Computed values

With SevenNet-0 (machine-learned potential), we obtain for Al3Cu5 (P2/m) a shear modulus (Hill average) of 33.64 GPa, a Young's modulus (Hill average) of 93.07 GPa, a Poisson's ratio (Hill average) of 0.383, a longitudinal speed of sound in a polycrystal of 5.247 km/s, a transverse speed of sound in a polycrystal of 2.282 km/s and an elastic Debye temperature of 327.9 K.
Calculations on CdCuO₈W₂ (P2) with SevenNet-0 (machine-learned potential) yield a shear modulus (Hill average) of 29.73 GPa, a Young's modulus (Hill average) of 79.36 GPa, a Poisson's ratio (Hill average) of 0.335, a longitudinal speed of sound in a polycrystal of 4.027 km/s, a transverse speed of sound in a polycrystal of 2.006 km/s and an elastic Debye temperature of 288.1 K.
With PET-OMAD-S+D3(BJ) (machine-learned potential), we obtain for Na₂O (disodium oxide) (Pn3̄m) a shear modulus (Hill average) of 16.82 GPa, a Young's modulus (Hill average) of 43.59 GPa, an elastic constant C11 of 41.55 GPa, an elastic constant C12 of 32.57 GPa, an elastic constant C44 of 37.23 GPa and a Poisson's ratio (Hill average) of 0.296.
Calculations on CdPb₂SSe₂ (Immm) with MACE-MPA-0 (machine-learned potential) yield a shear modulus (Hill average) of 20.94 GPa, a Young's modulus (Hill average) of 54.71 GPa, a Poisson's ratio (Hill average) of 0.306, a longitudinal speed of sound in a polycrystal of 3.206 km/s, a transverse speed of sound in a polycrystal of 1.694 km/s and an elastic Debye temperature of 187.5 K.
Calculations on Al₅AsP₄ (I4̄) with DFT (r2SCAN) yield a shear modulus (Hill average) of 50.25 GPa, a Young's modulus (Hill average) of 126.5 GPa, an elastic constant C11 of 144.2 GPa, an elastic constant C12 of 53.60 GPa and an elastic constant C13 of 64.70 GPa.
Calculations on RuPdAl2 (P4/mmm) with SevenNet-0 (machine-learned potential) yield a shear modulus (Hill average) of 49.49 GPa, a Young's modulus (Hill average) of 135.6 GPa, an elastic constant C11 of 255.2 GPa, an elastic constant C12 of 172.5 GPa, an elastic constant C13 of 142.7 GPa and an elastic constant C33 of 182.6 GPa.
With MACE-MPA-0 (machine-learned potential), we obtain for Ir₂O₈RuW (Cmmm) a shear modulus (Hill average) of 75.14 GPa, a Young's modulus (Hill average) of 204.4 GPa, a Poisson's ratio (Hill average) of 0.360, a longitudinal speed of sound in a polycrystal of 5.939 km/s, a transverse speed of sound in a polycrystal of 2.777 km/s and an elastic Debye temperature of 414.5 K.
Calculations on CoFeGe₂Nd (I4̄m2) with SevenNet-l3i5 (machine-learned potential) yield a shear modulus (Hill average) of 48.67 GPa, a Young's modulus (Hill average) of 128.2 GPa, an elastic constant C11 of 191.6 GPa, an elastic constant C12 of 67.78 GPa, an elastic constant C13 of 95.00 GPa and an elastic constant C33 of 150.6 GPa.
With SevenNet-0 (machine-learned potential), we obtain for AsGaLa₂Pd₂ (Imm2) a shear modulus (Hill average) of 16.30 GPa and a Young's modulus (Hill average) of 45.69 GPa.
With MACE-MPA-0 (machine-learned potential), we obtain for AuNi₃Sn₄ (C2/m) a shear modulus (Hill average) of 37.27 GPa and a Young's modulus (Hill average) of 98.66 GPa.
In the lab, unstrained ZnS (cubic (-43m), F-43m) shows a C12 of 64.8 GPa (single crystal). In the lab, unstrained ZnS (cubic ZnS structure, F-43m) shows a C44 of 46.2 GPa. In the lab, unstrained ZnS (cubic, F-43m) shows a shear modulus of 31.5 GPa. In the lab, unstrained ZnS (zinc blende, F-43m) shows a C11 of 98.1 GPa. In the lab, unstrained ZnS (zincblende, F-43m) shows a Young's modulus of 75 GPa. With DFT-PBEsol, we obtain for ZnS (F-43m) (on the lattice of ZnSe) a shear modulus (Hill average) of 31.23 GPa, a Young's modulus (Hill average) of 73.89 GPa, an elastic constant C11 of 68.91 GPa, an elastic constant C12 of 23.78 GPa and an elastic constant C44 of 38.83 GPa.
Calculations on BaIK₃Se₂ (P4/mmm) with rev-vdW-DF2 yield a shear modulus (Hill average) of 9.92 GPa, a Young's modulus (Hill average) of 25.28 GPa, an elastic constant C11 of 46.20 GPa, an elastic constant C12 of 6.64 GPa and an elastic constant C13 of 3.01 GPa.
With MACE-MPA-0 (machine-learned potential), we obtain for HgS₄V₂ (Fd3̄m) a shear modulus (Hill average) of 26.87 GPa, a Young's modulus (Hill average) of 71.52 GPa, an elastic constant C11 of 98.97 GPa, an elastic constant C12 of 56.31 GPa, an elastic constant C44 of 31.35 GPa and a Poisson's ratio (Hill average) of 0.331.
With SevenNet-l3i5 (machine-learned potential), we obtain for AsCuK (P6₃/mmc) a shear modulus (Hill average) of 13.08 GPa, a Young's modulus (Hill average) of 34.53 GPa, an elastic constant C11 of 69.67 GPa, an elastic constant C12 of 45.97 GPa, an elastic constant C13 of 12.71 GPa and an elastic constant C33 of 37.04 GPa.
Calculations on Al₂N₃Y (P3̄m1) with PET-MAD-S 1.6 (machine-learned potential) yield a shear modulus (Hill average) of 135.7 GPa, a Young's modulus (Hill average) of 334.3 GPa, an elastic constant C11 of 403.8 GPa, an elastic constant C12 of 147.5 GPa, an elastic constant C13 of 63.61 GPa and an elastic constant C33 of 512.2 GPa.
With DFT (r2SCAN), we obtain for InN₂Sc (P4/mmm) a shear modulus (Hill average) of 126.5 GPa, a Young's modulus (Hill average) of 312.8 GPa, an elastic constant C11 of 395.7 GPa, an elastic constant C12 of 75.66 GPa and an elastic constant C13 of 130.9 GPa.
Calculations on N₂TaTi (Imm2) with MACE-MPA-0 (machine-learned potential) yield a shear modulus (Hill average) of 147.9 GPa, a Young's modulus (Hill average) of 385.8 GPa, a Poisson's ratio (Hill average) of 0.305, a longitudinal speed of sound in a polycrystal of 7.147 km/s, a transverse speed of sound in a polycrystal of 3.788 km/s and an elastic Debye temperature of 578.4 K.
Experimentally, CdS (P63mc) has a shear modulus of 15 GPa. Experimentally, CdS (hexagonal, P63mc) has a Young's modulus of 42 GPa (293 K, polycrystal average from single-crystal data) and a Poisson's ratio of 0.38 (293 K, polycrystal average from single-crystal data). Experimentally, CdS (hexagonal, point group 6mm, P63mc) has a longitudinal speed of sound of 4500 m/s (single crystal, extensional mode). Calculations on rock-salt CdS (Fm-3m) with LAK yield a shear modulus (Hill average) of 33.14 GPa, a Young's modulus (Hill average) of 86.19 GPa, an energy relative to the wurtzite structure of 133.4 meV/atom, a Poisson's ratio (Hill average) of 0.300 and a longitudinal speed of sound in a polycrystal of 4.557 km/s.
With PET-OMAD-S (machine-learned potential), we obtain for TiNbGe4 (Amm2) a shear modulus (Hill average) of 64.05 GPa and a Young's modulus (Hill average) of 163.6 GPa.
With PET-OMat-S (machine-learned potential), we obtain for PbSe₂Sn (R3̄m) (lattice fixed to that of PbSnS₂) a shear modulus (Hill average) of 24.85 GPa, a Young's modulus (Hill average) of 67.27 GPa, an elastic constant C11 of 109.7 GPa, an elastic constant C12 of 46.13 GPa, an elastic constant C13 of 71.96 GPa and an elastic constant C33 of 89.46 GPa.
With SevenNet-l3i5 (machine-learned potential), we obtain for CdGeN₂ (cadmium germanium nitride) (P3m1) a shear modulus (Hill average) of 45.83 GPa, a Young's modulus (Hill average) of 122.3 GPa, an elastic constant C11 of 162.3 GPa, an elastic constant C12 of 91.36 GPa, an elastic constant C13 of 86.27 GPa and an elastic constant C33 of 287.1 GPa.
With rigid-ion Morse (force field), we obtain for Ba2ZrSnO6 (P4/mmm) a shear modulus (Hill average) of 99.08 GPa, a Young's modulus (Hill average) of 248.2 GPa, a Poisson's ratio (Hill average) of 0.252, a longitudinal speed of sound in a polycrystal of 6.691 km/s, a transverse speed of sound in a polycrystal of 3.851 km/s and an elastic Debye temperature of 523.0 K.
With PET-OMat-S (machine-learned potential), we obtain for CdZnTe2 (P3m1) a shear modulus (Hill average) of 16.54 GPa, a Young's modulus (Hill average) of 43.23 GPa, an elastic constant C11 of 58.94 GPa, an elastic constant C12 of 29.01 GPa, an elastic constant C13 of 21.26 GPa and an elastic constant C33 of 75.87 GPa.
Calculations on C₆Si₅Ta (P3m1) with PET-OMat-S (machine-learned potential) yield a shear modulus (Hill average) of 131.1 GPa, a Young's modulus (Hill average) of 323.3 GPa, an elastic constant C11 of 422.6 GPa, an elastic constant C12 of 100.3 GPa, an elastic constant C13 of 75.31 GPa and an elastic constant C33 of 473.9 GPa.
With DFT-PBE, we obtain for ZrSiSe (zirconium silicon selenide) (P4/nmm) (lattice fixed to that of ZrSiS) a shear modulus (Hill average) of 96.54 GPa, a Young's modulus (Hill average) of 241.4 GPa, an elastic constant C11 of 269.9 GPa, an elastic constant C12 of 109.2 GPa, an elastic constant C13 of 112.8 GPa and an elastic constant C33 of 243.0 GPa.
With DFT-PBEsol, we obtain for ReSTe (F4̄3m) a shear modulus (Hill average) of 46.52 GPa, a Young's modulus (Hill average) of 117.2 GPa, an elastic constant C11 of 134.7 GPa, an elastic constant C12 of 54.33 GPa, an elastic constant C44 of 51.29 GPa and a Poisson's ratio (Hill average) of 0.259.
When GaAs (F-43m) is measured, the shear modulus is 46.6 GPa, the Young's modulus is 116 GPa, the C11 is 118 GPa (cubic, single crystal, 298 K), the C12 is 53.7 GPa (single crystal, 298 K) and the C44 is 59.44 GPa (zincblende, single crystal, 298 K, adiabatic). With GFN1-xTB (tight binding), we obtain for zinc blende gallium(III) arsenide a shear modulus (Hill average) of 29.65 GPa, a Young's modulus (Hill average) of 75.61 GPa, an elastic constant C11 of 83.77 GPa, an elastic constant C12 of 42.11 GPa and an elastic constant C44 of 37.58 GPa.
As measured, InSb (F-43m) has a shear modulus of 23 GPa (isotropic average). As measured, InSb (zincblende, F-43m) has a Young's modulus of 61.9 GPa (isotropic polycrystal average). Calculations on wurtzite indium(III) antimonide with DFT (LDA) (remark: doubtful) yield a shear modulus (Hill average) of 20.03 GPa, a Young's modulus (Hill average) of 52.55 GPa, an elastic constant C11 of 74.54 GPa, an elastic constant C12 of 38.20 GPa, an elastic constant C13 of 25.21 GPa and an elastic constant C33 of 91.97 GPa.
With SevenNet-l3i5 (machine-learned potential), we obtain for Cu₃Pt (Pm3̄m) (lattice fixed to that of PtNi₃) a shear modulus (Hill average) of 72.25 GPa, a Young's modulus (Hill average) of 198.0 GPa, an elastic constant C11 of 306.4 GPa, an elastic constant C12 of 227.7 GPa, an elastic constant C44 of 108.4 GPa and a Poisson's ratio (Hill average) of 0.370.
With PET-OMat-S (machine-learned potential), we obtain for rock salt yttrium monotelluride (Fm3̄m) a shear modulus (Hill average) of 15.72 GPa, a Young's modulus (Hill average) of 43.38 GPa, an elastic constant C11 of 144.8 GPa, an elastic constant C12 of 17.71 GPa and an elastic constant C44 of 2.72 GPa.
Calculations on P₄Sn₃ (P6₃/m) with DFT-PBEsol yield a shear modulus (Hill average) of 12.47 GPa, a Young's modulus (Hill average) of 33.98 GPa, an elastic constant C11 of 55.26 GPa, an elastic constant C12 of 37.00 GPa, an elastic constant C13 of 26.52 GPa and an elastic constant C33 of 81.36 GPa.
With MACE-MPA-0 (machine-learned potential), we obtain for AsLi₂O₆Ta (R3̄) a shear modulus (Hill average) of 106.8 GPa, a Young's modulus (Hill average) of 261.5 GPa, an elastic constant C11 of 291.0 GPa, an elastic constant C12 of 58.58 GPa, an elastic constant C13 of 111.9 GPa and an elastic constant C33 of 278.6 GPa.